Computed values

We ran PBEsol on antipolar orthorhombic (Pbca) Hf0.5Zr0.5O2 with Ba on 6.25% of the cation sites and W on 6.25% of the cation sites (stress-free, one quasi-random Hf14Zr14Ba2W2O64 cell) (remark: not checked against measurements) and found that its ΔE relative to the polar Pca2_1 phase is -8.9 meV per formula unit. When O-deficient, Eu-doped monoclinic ZrO₂ (P21/c), 12.5% of cation sites holding Eu and 3.12% of O sites empty for charge neutrality (stress-free, one quasi-random Zr28Eu4O62 cell) is calculated with LDA (remark: not checked against measurements; a more distorted form of the stress-free polar phase is lower), the ΔE relative to the polar Pca2_1 phase is -25.2 meV per formula unit. When Eu-doped antipolar orthorhombic Pbca HfO₂ with 6.25% Eu on the cation sites and 1.56% charge-compensating O vacancies on the O sites (stress-free, one quasi-random Hf30Eu2O63 cell) is calculated with HSE06 on r2SCAN+rVV10 geometries (remark: not checked against measurements), the ΔE relative to the polar Pca2_1 phase is -10.0 meV per formula unit. When Mg/Mo co-doped tetragonal HfO₂ (P42/nmc) with 3.12% Mg and 3.12% Mo on the cation sites (stress-free, one quasi-random Hf30MgMoO64 cell) is calculated with HSE06 on r2SCAN+rVV10 geometries (remark: the same calculation in r2SCAN+rVV10 missed its lab check), the ΔE relative to the polar Pca2_1 phase is 43.2 meV per formula unit. When O-deficient, Mg-doped monoclinic Hf₀.₂₅Zr₀.₇₅O₂ (P21/c), 3.12% of cation sites holding Mg and 1.56% of O sites empty for charge neutrality (stress-free, one quasi-random Zr24Hf7MgO63 cell) is calculated with r2SCAN (remark: not checked against measurements), the ΔE relative to the polar Pca2_1 phase is -52.4 meV per formula unit. When Sr-doped antipolar orthorhombic Pbca Hf₀.₂₅Zr₀.₇₅O₂ with 6.25% Sr on the cation sites and 3.12% charge-compensating O vacancies on the O sites (stress-free, one quasi-random Zr23Hf7Sr2O62 cell) is calculated with LDA (remark: not checked against measurements), the ΔE relative to the polar Pca2_1 phase is -18.9 meV per formula unit. We ran HSE06 on r2SCAN+rVV10 geometries on antipolar orthorhombic (Pbca) Hf0.5Zr0.5O2 with La on 12.5% of the cation sites and W on 6.25% of the cation sites (stress-free, one quasi-random Hf13Zr13La4W2O64 cell) (remark: not checked against measurements) and found that its ΔE relative to the polar Pca2_1 phase is 10.7 meV per formula unit. We ran PBEsol on m-phase HfO₂ (P21/c) containing yttrium at 3.12% and vanadium at 3.12% of all cations (stress-free, one quasi-random Hf30YVO64 cell) (remark: not checked against measurements) and found that its ΔE relative to the polar Pca2_1 phase is -54.4 meV per formula unit.